Calculated properties

Task: estimate the vdW-DF3-opt2 result for V<sub>2</sub>Te (P4/nmm).
Answer: C<sub>33</sub> 82.35 GPa, C<sub>44</sub> 11.90 GPa and VRH Poisson's ratio 0.324

Q: What does GGA-PBEsol give for Pb2MgCrO6 (I4/m)?
A: The N(E) within ~0.2 eV of E<sub>F</sub> is 0.129 states/eV per atom.

Q: What does TM give for La<sub>6</sub>As<sub>2</sub>SbP<sub>3</sub> (C2/m)?
A: The N(E) within ~0.4 eV of E<sub>F</sub> is 0.178 states/eV per atom.

Task: estimate the PET-MAD-S 1.6 (machine-learned potential) result for IrTaHf<sub>2</sub>O<sub>8</sub> (Cmm2) (remark: without LO-TO splitting).
Answer: maximum zone-center phonon frequency (no LO-TO splitting) 794 cm^-1

Q: What does PET-OMat-S (machine-learned potential) give for Pd<sub>2</sub>PtSc (P4/mmm) (15 GPa) (remark: without LO-TO splitting)?
A: The maximum zone-center phonon frequency (no LO-TO splitting) is 249 cm^-1.

Q: What does GGA-PBEsol give for ScNi4Au (F-43m)?
A: The frequency of the lowest Γ-point optical mode (negative values denote imaginary frequencies) is 118.9 cm^-1.

Q: What does HSE give for CoCdOS (P4/nmm) (remark: doubtful)?
A: The volume per atom is 16.6 A^3/atom.

Task: estimate the PET-OMat-S (machine-learned potential) result for Al<sub>3</sub>TlInSb<sub>5</sub> (Imm2).
Answer: Voigt–Reuss–Hill shear modulus 21.62 GPa, Young's modulus E in the Hill approximation 55.44 GPa, VRH Poisson's ratio 0.282, longitudinal acoustic velocity (polycrystalline average) 3.748 km/s, transverse elastic wave velocity in the polycrystal 2.065 km/s and Debye temperature from elastic constants 213.5 K

Task: estimate the GGA-PBEsol result for LaIrGe (P4/nmm) (remark: doubtful).
Answer: intrinsic resistivity at 300 K 63.6 uOhm cm

Task: estimate the r²SCAN result for Zn<sub>3</sub>AgKO<sub>4</sub> (Cm) ((010) in-plane biaxial strain of +2.4%, no out-of-plane cell relaxation).
Answer: frequency of the lowest Γ-point optical mode (negative values denote imaginary frequencies) -42.30 cm^-1

Q: What does HISS give for InV<sub>2</sub> (I4/mmm) (uniaxially strained by +3% along [001])?
A: The volume per atom is 15.8 A^3/atom.

Task: estimate the r²SCAN result for Al<sub>2</sub>Mn<sub>7</sub> (P-3m1) (remark: doubtful).
Answer: net magnetization 0.85 μB/atom